DFT results

When P₂Se₃ in P2₁/c is calculated with r²SCAN+rVV10, the bulk modulus is 19 GPa.
When Y₄SiAsS₂ in P2/m is calculated with r²SCAN, the ħω_p is 3.88 eV, the root-mean-square Fermi velocity is 7.85 ×10⁵ m/s, the product of resistivity and mean free path is 25.7 ×10⁻¹⁶ Ω m², the ω_p,min is 3.85 eV, the largest principal plasma frequency is 3.91 eV and the resistivity–mean free path product along the best axis is 25.0 ×10⁻¹⁶ Ω m².
We ran r²SCAN on Hf₃C₂N in P3̄m1 and found that its volume-normalised absorption cross-section of a small spherical particle in water over 400–700 nm is 17 μm²/μm³ and its volume-normalised absorption cross-section of a small spherical particle in water over 700–1350 nm is 14 μm²/μm³.
We ran r²SCAN+rVV10 shifted to the HSE06 gap on C18H28N2Si2 in P-1 and found that its direct absorption edge (α = 1 μm⁻¹) is 3.86 eV, its calculated absorption edge offset above E_g is 0.01 eV, its direct absorption edge (α = 10 μm⁻¹) is 3.86 eV, its direct-transition absorption coefficient α(589 nm) is 0.00 per μm and its η_max of an ideal 0.5 μm thick solar cell (direct transitions only) is 0.2 %.
We ran r²SCAN+rVV10 on FrK2As in Fm-3m and found that its E_hull is 6 meV atom⁻¹, its ρ is 4.39 g/cm^3 and its formation energy with SOC is -0.440 eV/atom.
When ThPoSe in Pnma is calculated with r²SCAN+rVV10, the EFG tensor eigenvalue V_zz for Se is 4.09 ×10²¹ V/m² and the Se-site field-gradient asymmetry parameter is 0.01.
We ran r²SCAN+rVV10 on Bi2GaS4Cl in C2/m and found that its d_NN(Ga–S) is 2.40 Å, its d_NN(Bi–S) is 2.66 Å and its d_NN(Bi–Cl) is 3.06 Å.
When the 119Sn Mössbauer spectrum of Fe2InSnO6 in P1 is calculated with r²SCAN, the Sn IS vs. CaSnO₃ or SnO₂ is 0.27 mm/s, the tin quadrupole splitting Δ is -0.23 mm/s, the EFG tensor eigenvalue V_zz for Sn is 2.46 ×10²¹ V/m² and the Sn-site field-gradient asymmetry parameter is 0.95.
When TlAsO₂ in Cc is calculated with r²SCAN+rVV10 shifted to the HSE06 gap, the static refractive index n(0) is 2.20, the high-frequency relative permittivity is 4.83, the refractive index at a wavelength of 589 nm is 2.30, the birefringence Δn at long wavelengths is 0.086, the optical anisotropy Δn (589 nm) is 0.105 and the reciprocal dispersive power is 16.
When Ti₄GeSi₃ in P2₁/m is calculated with r²SCAN, the absorptive part of the interband relative permittivity at 0.5 eV is 73, the absorptive part of the interband relative permittivity at 0.75 eV is 49, the absorptive part of the interband relative permittivity at 1 eV is 37, the absorptive part of the interband relative permittivity at 1.25 eV is 31, the absorptive part of the interband relative permittivity at 1.5 eV is 24 and the absorptive part of the interband relative permittivity at 2 eV is 18.
We ran r²SCAN+rVV10 on Cs3ClF2 in P-3m1 and found that its enthalpy of formation is -2.7 eV/atom.
When Sr2RhCu2 in Immm is calculated with r²SCAN, the C44 is 19.8 GPa, the C55 is 12.2 GPa and the C66 is 43.4 GPa.
When AuRu₂Zr₃ in P4/mmm is calculated with r²SCAN, the calculated E_gap with SO coupling is 0.00 eV.
We ran r²SCAN on GdNa₉Si₄S₁₂ in C2 and found that its mean Gd spin magnetic moment including the spin polarization it induces is 7 Bohr magnetons.
We ran r²SCAN on RbBa2SbO5 in Immm and found that its hole effective mass along the a axis is 2.3 m0, its hole effective mass along [010] is 3.9 m0 and its hole effective mass along [001] is 4.9 m0.
We ran r²SCAN on SnY₄PS₂ in P2/m and found that its intensity reflection coefficient at 450 nm is 33 %, its intensity reflection coefficient at 550 nm is 31 %, its intensity reflection coefficient at 633 nm is 32 % and its intensity reflection coefficient at 650 nm is 33 %.
When CuRhSrBa in R3m is calculated with r²SCAN+rVV10, the mean Ba Bader volume is 40.0 Å^3, the mean Sr Bader volume is 38.8 Å^3, the mean Rh Bader volume is 29.9 Å^3 and the mean Cu Bader volume is 20.8 Å^3.
When Ni₂GeTe in Pmmn is calculated with r²SCAN, the real part ε_1 of the complex permittivity for 633 nm light is -8.7 and the Im(ε) at 633 nm is 15.
When PaInNiS₃ in Cmcm is calculated with r²SCAN, the density of states effective mass for electrons is 13 m0, the N_C (300 K) is 1.2e+21 per cm³, the ΔE to next CB is 0.00 eV, the effective mass of a hole (m*_h) is 3.3 m0, the m_h* (DOS) is 4.9 m0 and the valence-band effective DOS at 300 K is 2.7e+20 per cm³.
We ran r²SCAN on Sr₃P₂O₂S₆ in P3̄m1 and found that its P 3p orbital occupancy per atom is 1.5, its band center ε_3p − E_VBM of occupied P states is -5.33 eV, its O 2p orbital occupancy per atom is 5.0, its band center ε_2p − E_VBM of occupied O states is -3.98 eV, its S 3p orbital occupancy per atom is 4.8 and its band center ε_3p − E_VBM of occupied S states is -2.30 eV.
We ran r²SCAN+U on SrMoO3 in P4/mmm and found that its D(E_F) is 0.14 per eV per atom.
We ran r²SCAN+U on SnPuRbI₆ in P312 and found that its net magnetization is 0.6 μB per atom.
When Al₃AgSr₃ in C2/m is calculated with r²SCAN, the Sr-4d N(E_F) per eV per Sr atom is 0.60, the Ag-4d N(E_F) per eV per Ag atom is 0.070 and the Al-3p N(E_F) per eV per Al atom is 0.86.
When In₂MnSe₃S in P1 is calculated with r²SCAN+rVV10, the largest spin magnetic moment in an atom-centered sphere is 4.19 Bohr magnetons.